Simulation summary

| crystal | symmetry | system | method | remark | result |
|---|---|---|---|---|---|
| 4H-SiC(0001) with one H on each top Si atom | - | one impact of a neutral 25 eV Ar atom, 0° incidence (along the normal), aimed 0.1 Å from the top Si atom, passing an H 1.5 Å above the top at 0.10 Å and an Si at the top at 0.10 Å, slab temperature 0 K | r2SCAN molecular dynamics | one trajectory, not a mean | kinetic energy of the retained atoms at the end of the 287 fs run 4.30 eV; increase in potential energy at the end of the 287 fs run 9.62 eV; energy extracted by the damping forces emulating the rest of the solid over the whole 287 fs run 5.21 eV |
| non-crystalline In-Ga oxide of metal composition In:Ga = 1:2 | - | Ga atom (bonded to 4 O; 3.95 Å from the defect) (the lower in coupling of 2 such) at interstitial H (charge -1; as a hydroxyl; nearest metals Ga at 2.5 Å, In at 2.7 Å, Ga at 3.1 Å, In at 3.2 Å and Ga at 3.2 Å) | LAK on r2SCAN geometries | such values missed their lab check; a learned potential made the glass; the structure isn't a minimum in HSE06; metals trap two of the electrons, and in HSE06 such forms are almost never as stable as charge +1; includes a lasting rearrangement of the glass | ⁷¹Ga C_Q 13.6 MHz |
| amorphous phase of In-Ga-Zn-O with 3:1:1 cation stoichiometry | - | O atom (neighbours Ga at 1.87 Å (which has 4 O), In at 2.04 Å (5 O), In at 2.04 Å (4 O); 2.4 Å from the defect) at an O vacancy holding one H (charge +1; as H on metal; the missing O was bonded to 4 In; nearest metals In at 2.1 Å, In at 2.3 Å, In at 2.3 Å, In at 2.5 Å and In at 3.1 Å) | LAK on r2SCAN geometries | such values missed their lab check; a learned potential made the glass | nuclear quadrupole coupling constant C_Q of ¹⁷O 5.01 MHz; asymmetry ηQ of the quadrupole coupling tensor 0.38 |
| Si(100)-(2×1), with one F on each dimer atom | - | C atom (in CO2; bonded to 2 O, and to Si of the surface) of reacted CO2 (inserted into a surface Si-Si bond), coverage 0.85 per nm² | PBEsol ΔSCF on r2SCAN+rVV10 geometries | other products may be lower; less sure, as electrons probably drifted into a level that the hole pulls down | C 1s binding energy (referenced to the vacuum level of the adsorbate-free surface, calibrated to one measured line) 293.52 eV |
| amorphous In-Ga-Zn oxide (In:Ga:Zn = 1:2:1) | - | O atom (bonded to 1 In, 1 Ga and 1 Zn; 2.66 Å from the defect) at interstitial H (charge -1; as H on metal; nearest metals In at 1.7 Å, Ga at 2.5 Å, Ga at 3.1 Å, Ga at 3.1 Å and In at 3.2 Å) | HSE06 on r2SCAN geometries | such values missed their lab check; a learned potential made the glass; usually not the lowest form at this charge | nuclear quadrupole coupling constant C_Q of ¹⁷O 4.46 MHz |
| amorphous phase of In-Ga-Zn-O with 10:1:1 cation stoichiometry | - | Zn atom (bonded to 3 O; to 4 O without the defect; 3.47 Å from the defect) at an O vacancy with one H 2.6 Å away (charge -1; as H on metal; the missing O was bonded to 3 In; the metals nearest to the vacant site are In at 1.9 Å, In at 2.2 Å, In at 2.3 Å, In at 2.9 Å and Zn at 3.2 Å) | HSE06 on r2SCAN geometries | such values missed their lab check; a learned potential made the glass; it may ionize in a larger cell; metals trap two of the electrons, and in HSE06 such forms are almost never as stable as charge +1 | C_Q(⁶⁷Zn) 50.7 MHz |
| IrAl3 | #194 | cleavage along the (11-20) plane, Na3As-type crystal, split between atomic layers separated by 2.13 Å, exposing iridium and aluminum on each side | DFT-r2SCAN | - | tensile stress across the cleavage plane when rigidly opened by 0.15 Å 14.3 GPa; tensile stress across the cleavage plane when rigidly opened by 0.3 Å 21.8 GPa; tensile stress across the cleavage plane when rigidly opened by 0.45 Å 24.9 GPa; tensile stress across the cleavage plane when rigidly opened by 0.54 Å 25.3 GPa; tensile stress across the cleavage plane when rigidly opened by 0.6 Å 25.1 GPa; tensile stress across the cleavage plane when rigidly opened by 0.8 Å 22.9 GPa |
| bare Ga2O3(010) in its β phase | - | ordered monolayer of the alcohol C12H26O (R-OH → RO* + H*, R = dodecyl, H* on a surface anion), 4.37 molecules per square nanometre, with 3 in the computational cell | r2SCAN+rVV10 on rev-vdW-DF2 geometries | not checked against measurements; the uncoated surface has a lower, rebuilt form | reaction energy per molecule relative to the uncoated surface and gas-phase molecules (negative = favorable) -2.90 eV |
| hafnium silicate | #141 | N-La pair (NO–LaHf), energetically preferred configuration in each charge state | DD-r2SCAN | the pair may not be bound; not checked against measurements | Ω_rel for q = -1 with EF at the valence-band maximum 20.1 Å^3; relaxation volume at charge -1, Fermi level at the bottom of the conduction band 16.2 Å^3 |
| rhodium | #225 | randomly distributed substitutional I on Rh sites, 2.9 defects per 100 lattice sites | DFT-PBEsol | - | typical nearest-neighbor distance d(I–I) 4.19 Å; typical nearest-neighbor distance from I to Rh 2.67 Å; typical nearest-neighbor distance d(Rh–Rh) 2.65 Å |
| amorphous In-Ga-Zn oxide (In:Ga:Zn = 4:2:3) | - | Ga atom (neighbours O at 1.84 and 1.88 Å; H at 1.56 and 1.67 Å; nearest metal Zn at 2.93 Å; 1.55 Å from the defect) at an O vacancy holding two H (charge 0; as two H on metals; the missing O was bonded to 1 In, 1 Ga and 2 Zn; nearest metals Ga at 1.6 Å, Zn at 1.9 Å, In at 2.5 Å, Zn at 2.7 Å and Zn at 3.4 Å) | r2SCAN ΔSCF | not checked against measurements; a learned potential made the glass | XPS chemical shift ΔEb of the Ga 2p level relative to its mean in the defect-free film -0.08 eV |
| indium gallium zinc oxide | #160 | Zn-site Co (CoZn), ordered host, defect charge +1, spin moment 4 μB per defect, carrier scattering of phonons omitted, direction-averaged | HSE06 (partly with r2SCAN force constants) + T-matrix and Boltzmann transport | the same calculation in r2SCAN missed its lab check on dopants that give free carriers; the defect's scattering is probably a little low; leaves out scattering by the defect's spin or reorientation; the change in the bonds probably reaches beyond the atoms calculated; the real, disordered material conducts heat much less well | defect concentration giving ΔκL/κL,0 = −10% at 300 K 1.1e+20 per cm³ |